Calculated properties

gaseous RhCl(PF3)2, 10 Pa diluted in 100 Pa N$_{2}$ by unimolecular rate theory on PBE0-D3(BJ) (remark: the same calculation in ωB97M-V missed its lab check on main-group rates; faster routes may be missing) => decadic logarithm of the maximum total rate coefficient for single-step unimolecular decomposition in s⁻¹ at 100 °C -11.9, decadic logarithm of the maximum total rate coefficient for single-step unimolecular decomposition in s⁻¹ at 200 °C -5.1, decadic logarithm of the maximum total rate coefficient for single-step unimolecular decomposition in s⁻¹ at 300 °C -0.7, decadic logarithm of the maximum total rate coefficient for single-step unimolecular decomposition in s⁻¹ at 400 °C 2.4
gaseous CH2CCHCHCHCCH, 10 Pa diluted in 100 Pa N$_{2}$ by unimolecular rate theory on ωB97M-V//PBE0-D3(BJ) (remark: this method missed its lab check on main-group rates; faster routes may be missing) => decadic logarithm of the maximum total rate coefficient for single-step unimolecular decomposition in s⁻¹ at 100 °C -31.5, decadic logarithm of the maximum total rate coefficient for single-step unimolecular decomposition in s⁻¹ at 200 °C -21.3, decadic logarithm of the maximum total rate coefficient for single-step unimolecular decomposition in s⁻¹ at 300 °C -14.6, decadic logarithm of the maximum total rate coefficient for single-step unimolecular decomposition in s⁻¹ at 400 °C -9.8, minimum possible temperature for the overall single-step unimolecular decomposition rate to reach 0.01 s⁻¹ 670 °C